DFT results

DFT-LDA gives TiRu2GeO8 [Immm] (remark: doubtful: it includes the strain energy of another functional's geometry) an alloy formation enthalpy from the Immm parent compounds TiRu3O8 and TiGe3O8 of 77.09 meV atom⁻¹.